Calculated properties

Calculations on KIn2F7 (Cmmm) with ωB97X yield a calculated band gap of 11.21 eV.

With PET-OMAD-S (machine-learned potential), we obtain for Au3 Zn1 (I4/mmm) (remark: without LO-TO splitting) a highest zone-center phonon of 151 cm⁻¹.

Calculations on As1 Au1 Ba2 (R-3m) with BEEF-vdW yield a formation energy of -1.04 eV per atom.

With r2SCAN+D3(BJ), we obtain for H1 In1 O1 Se1 (P21/m) (remark: doubtful: it includes the strain energy of another functional's geometry) a formation energy of -1.09 eV per atom.

Calculations on Nb1 Ru1 Si2 (P4/nmm) with PET-OMat-S (machine-learned potential) (remark: without LO-TO splitting) yield a highest zone-center phonon of 370 cm⁻¹.

With PBEsol+D3, we obtain for LiInS2 (R-3m) a shear modulus (Hill average) of 42.04 GPa, a Young's modulus (Hill average) of 101.7 GPa, an elastic constant C11 of 131.7 GPa, an elastic constant C12 of 34.98 GPa and an elastic constant C13 of 28.27 GPa.

Calculations on CsLaSe2 (R-3m) with r2SCAN-L yield a formation energy of -2.01 eV per atom.

Calculations on Au3 Co1 (P4/mmm) with HSE06 (remark: not the ground state) yield a volume of 16.5 Å³ per atom.